Within HSE06, tetragonal CoPd3 (No. 139) is found to have a density of states within about 0.2 eV of the Fermi level of 0.443 states/eV per atom, a spin polarisation near the Fermi level of -45.74 % and a largest spin moment on one atom of 2.623 μB. In experiments on CoPd3 (phase not stated), the ordered moment is 1.92 μB (for Co, neutron diffraction).
Within HSE06, the (100) surface of monoclinic VMo4 (No. 12) (6.3 Å film) is found to have a density of states within about 0.2 eV of the Fermi level of 0.594 states/eV per atom.
A (10-10)-oriented slab of HfAgZn (about 13 Å thick (on the ordered crystal's own axes), with Cu for the outermost Ag) was studied in PBEsol, where its density of states within about 0.2 eV of the Fermi level equals 0.792 states/eV per atom.
Within TM, a (001)-oriented slab of Ni4Au2Si7 (about 8 Å thick, with Pt for the outermost Ni) is found to have a density of states within about 0.2 eV of the Fermi level of 0.384 states/eV per atom.
Within PBEsol, the (110) surface of orthorhombic LaYPt2 (No. 38) (10.2 Å film) is found to have a density of states within about 0.2 eV of the Fermi level of 0.785 states/eV per atom.
Within SCAN+rVV10, a sheet of Hf2NbTe2 (I4/mmm) (3 layers) (remark: doubtful) is found to have a density of states within about 0.2 eV of the Fermi level of 0.518 states/eV per atom.
Within r2SCAN, a (110)-oriented slab of WIr (about 8 Å thick, with Al for the outermost Ir) is found to have a density of states within about 0.2 eV of the Fermi level of 0.670 states/eV per atom.
The (0001) surface of Ta (P63/mmc) (13.7 Å film) was studied in r²SCAN+D3(BJ)+SOC, where its density of states within about 0.2 eV of the Fermi level equals 0.926 states/eV per atom.
Within r²SCAN+rVV10, the (001) surface of PtNi2B (Cmcm) (10.5 Å film) is found to have a density of states within about 0.2 eV of the Fermi level of 0.575 states/eV per atom.
Within mBEEF, the (10-10) surface of MgLaPd (P-62m) (19.8 Å film) is found to have a density of states within about 0.2 eV of the Fermi level of 0.816 states/eV per atom.
The (100) surface of MgNb2Ir2 (P4/mbm) (15.3 Å film) was studied in r2SCAN, where its density of states within about 0.2 eV of the Fermi level equals 0.826 states/eV per atom.
The (110) surface of cubic MgZrZn2 (No. 225) (20.7 Å film) was studied in LDA, where its density of states within about 0.2 eV of the Fermi level equals 0.430 states/eV per atom.
Within HSE06, the (11-20) surface of rhombohedral LaPd2Ga (No. 166) (13.1 Å film) is found to have a density of states within about 0.2 eV of the Fermi level of 0.486 states/eV per atom.
Within r2SCAN, the (110) surface of cubic ZnInSn (No. 216) (13.9 Å film) (remark: doubtful) is found to have a density of states within about 0.2 eV of the Fermi level of 0.444 states/eV per atom.
The (11-20) surface of Zr3NbC2N2 (P-6m2) (7.9 Å film) was studied in HISS, where its density of states within about 0.2 eV of the Fermi level equals 0.357 states/eV per atom.
Within r2SCAN, the (001) surface of orthorhombic Ti5VIr6 (No. 71) (18.2 Å film) is found to have a density of states within about 0.2 eV of the Fermi level of 0.793 states/eV per atom.
The (010) surface of TiRh (Cmcm) (9.3 Å film) was studied in HSE06, where its density of states within about 0.2 eV of the Fermi level equals 0.409 states/eV per atom.
Within HISS, the (110) surface of Y2PtIn (P4/mmm) (7.5 Å film) (remark: doubtful) is found to have a density of states within about 0.2 eV of the Fermi level of 0.779 states/eV per atom.
A (100) film of La2Ru2Ga2C (about 13 Å thick (on the ordered crystal's own axes), with Al for the outermost Ga) was studied in HSE12s+SOC, where its density of states within about 0.2 eV of the Fermi level equals 0.485 states/eV per atom.
The (110) surface of tetragonal Pt4Cu (No. 87) (4.3 Å film) was studied in v2-sregTM, where its density of states within about 0.2 eV of the Fermi level equals 1.652 states/eV per atom.
Within LDA, tetragonal Sc5AuAl4 (No. 123) (remark: doubtful) is found to have a density of states within about 0.2 eV of the Fermi level of 0.709 states/eV per atom.
Within r2SCAN, the (100) surface of tetragonal ThZn4 (No. 139) (4.2 Å film) (remark: doubtful) is found to have a density of states within about 0.2 eV of the Fermi level of 0.651 states/eV per atom.
Within OFR2, MoRu3Al2 (P4/mmm) is found to have a density of states within about 0.2 eV of the Fermi level of 0.638 states/eV per atom.
orthorhombic BaAuGa2 (No. 63) was studied in WC, where its density of states within about 0.2 eV of the Fermi level equals 0.454 states/eV per atom.
The (101) surface of tetragonal Ti3Sb (No. 140) (7.0 Å film) was studied in HISS, where its density of states within about 0.2 eV of the Fermi level equals 0.591 states/eV per atom.
A (001)-oriented slab of Mo2Pd3 (about 10 Å thick ({100} on the underlying cubic axes), with Ni for the outermost Pd) was studied in r2SCAN, where its density of states within about 0.2 eV of the Fermi level equals 1.027 states/eV per atom.
Within optB88-vdW, the (110) surface of tetragonal ZrTaIr2 (No. 123) (4.2 Å film) is found to have a density of states within about 0.2 eV of the Fermi level of 1.100 states/eV per atom.
Within HSE12, Y5ScAl4 (P4/mmm) is found to have a density of states within about 0.2 eV of the Fermi level of 0.433 states/eV per atom.
Within PBEsol, the (100) surface of YbNi2Ge2 (I4/mmm) (8.0 Å film) (remark: doubtful) is found to have a density of states within about 0.2 eV of the Fermi level of 1.645 states/eV per atom.
HfZrVN3 (Imm2) was studied in HSE06, where its density of states within about 0.2 eV of the Fermi level equals 0.147 states/eV per atom, its spin polarisation near the Fermi level equals -31.40 % and its largest spin moment on one atom equals 2.103 μB.
Within PBEsol, the (100) surface of RhCo8 (I4/mmm) (14.9 Å film) is found to have a density of states within about 0.2 eV of the Fermi level of 1.207 states/eV per atom, a spin polarisation near the Fermi level of -59.99 % and a largest spin moment on one atom of 1.907 μB.
A (110)-oriented slab of Co3Pt2Al (about 8 Å thick ({110} on the underlying tetragonal axes), with Mn for the outermost Al) was studied in SOGGA (remark: doubtful), where its density of states within about 0.2 eV of the Fermi level equals 1.321 states/eV per atom.